DFT results

Within HSE06+BSE, SrCdW2O8 (strontium cadmium tungsten oxide) (I-4, #82) is found to have a binding energy of the lowest direct exciton of 0.700 eV, an energy of the lowest bright exciton of 3.916 eV and a refractive index at 589 nm with excitons of 2.076.